Computed values

ZrNi₂Ge (No. 63) was studied in r2SCAN, where its reflectance (450 nm) equals 50 %, its reflectance (550 nm) equals 54 %, its reflectance (633 nm) equals 56 % and its reflectance (650 nm) equals 57 %.
L21 AlAu₂Sc was studied in r2SCAN, where its states at the Fermi level equals 0.44 per eV per atom.